{"formula": "AlInSc₄Se₂", "sg": "No. 10", "xc": "SevenNet-l3i5 (machine-learned potential)", "V/N [A^3/atom]": 21.8}
{"formula": "ClScSe", "sg": "No. 59", "xc": "PET-MAD-S 1.6+D3(BJ) (machine-learned potential)", "V/N [A^3/atom]": 24.7}